Q: What does PBEsol give for ordered HfZn₀.₅Cd₀.₅ [No. 123] (lattice parameters set to Hf₂ZnIn values) (remark: doubtful: two programs disagree under PBEsol)?
A: The ρλ along the c-axis is 19.91 10⁻¹⁶ Ω m².

Q: What does MACE-MPA-0 (machine-learned potential) give for TmBi2S4Br [P4/mmm]?
A: The volume per atom is 26 Å3/atom.

Q: What does PBEsol give for Ba₂BrCIN₂ [No. 8] (pressurized to 3 GPa)?
A: The volume per atom is 25 Å3/atom.

Q: What does PET-OMAD-S (machine-learned potential) give for V₃W₅ [No. 229] (remark: without LO-TO splitting)?
A: The highest optical phonon frequency at Γ is 294 1/cm.

Task: estimate the r²SCAN result for AuKO₈Se₂ [No. 2] (remark: doubtful: two programs disagree under PBEsol).
Answer: length of lattice vector b 5.715 Å and unit cell dimension c 9.020 Å

Task: estimate the r²SCAN result for LiCO3 [R-3c].
Answer: crystallographic density Dx 2.330 g/cm³, mean nearest-neighbor separation 1.443 Å, unit-cell parameter a 4.591 Å, unit cell dimension c 15.69 Å and Li-site bond length averaged over the 6 nearest neighbours 2.124 Å

Task: estimate the EAM (force field) result for Co₃CuMo₂ [No. 187] (remark: without LO-TO splitting).
Answer: highest optical phonon frequency at Γ 266 1/cm

Task: estimate the PBEsol result for TaIr2Cu [I4/mmm].
Answer: wavenumber of the lowest-lying optical phonon at the Brillouin zone centre (negative if imaginary) 136.8 1/cm

Q: What does PBEsol give for AlMg₃Sc₄ [No. 123] (remark: without LO-TO splitting)?
A: The highest optical phonon frequency at Γ is 275 1/cm.

Q: What does r²SCAN give for Al₂Bi₂In₃ [No. 12] (lattice parameters set to In₃Ga₂Bi₂ values) (remark: doubtful: it relaxed to a cell whose proportions differ from the given one's by over 8%)?
A: The N(E) within ~0.2 eV of EF is 0.401 states/eV per atom.

Q: What does HSE06 give for Ca4Pd4ZnAg [C2/m]?
A: The N(E) within ~0.4 eV of EF is 0.311 states/eV per atom.

Q: What does vdW-DF-cx give for Ni₅Ta [No. 65] (remark: doubtful: it includes the strain energy of another functional's geometry)?
A: The E_f is -0.3 eV atom⁻¹.

Task: estimate the PBEsol result for CoRh2Au [I-4m2].
Answer: volume per atom 14 Å3/atom

Q: What does HSE06 give for LaNiSb [No. 194]?
A: The N(E) within ~0.2 eV of EF is 0.250 states/eV per atom.

Q: What does LDA give for BrCl₅GaGeRb [No. 1]?
A: The E_f is -1.3 eV atom⁻¹.

Task: estimate the HSE06 result for Ba₂InZn [No. 123].
Answer: calculated electronic band gap 0.0 eV